DFT results

compound	symmetry	method	average Bader volume per Y atom [Å^3]	average Bader volume per Cr atom [Å^3]	average Bader volume per Mn atom [Å^3]	average Bader volume per Si atom [Å^3]	average Bader volume per C atom [Å^3]
Y2CrMnSi2C	Cm, No. 8	DFT-r2SCAN	14.9	12.6	13.4	22.4	15.1